KF, two-dimensional (2D) nanosheet by DFT (r2SCAN) -> EA 0.36 eV
TiSi5N8 [I-4], pressure: 3 GPa by hybrid DFT (HSE06) -> calculated minimum direct energy gap 4.298 eV
InAuP2 [R3m] by DFT (PBE) -> calculated E_gap 0.00 eV
InCuO [C2/m] by DFT (LDA) (remark: doubtful: it includes the strain energy of another functional's geometry) -> enthalpy of formation -0.54 eV atom⁻¹